Within r2SCAN meta-GGA, PuZn2 (Fd-3m) is found to have a ⟨q_Bader⟩(Pu) of 0.89 e and a ⟨q_Bader⟩(Zn) of -0.45 e.